Calculated properties

MnI2 in C2/m by r²SCAN+D3(BJ) → hole mass (harmonic mean over directions) 0.720 m_e, largest spin moment on one atom 4.620 μB; vs expt.: MnI2 (hexagonal, P-3m1): ordered moment = 4.6 μB (for Mn, neutron diffraction)